DFT results

amorphous HfO2 with 6.7 OH per nm², reaction CF3C2H4SH → C3H4F3S* + H* (by S-H scission), 1.19 nm² cell
functional: r²SCAN+rVV10
remark: one patch of a glass that a learned potential made; the product is barely a minimum
newly formed H-O bond length in the product: 1.10 Å
newly formed S-Hf bond length in the product: 2.70 Å